First-principles data

Formula; Space group; Functional; E_form [eV atom⁻¹]; experiment
GaHoBr₆; P1̄, #2; r²SCAN+rVV10; -1.52; -
InSb; P4₂/mnm, #136; r²SCAN+rVV10; -0.12; InSb (F-43m): formation enthalpy -7.44 kcal/mol, or -0.161 eV/atom (298 K)
MoCr3C2; P-3m1; r²SCAN; 0.02; -
Y₂TiO₇; P2₁/m, #11; r²SCAN+rVV10; -2.94; -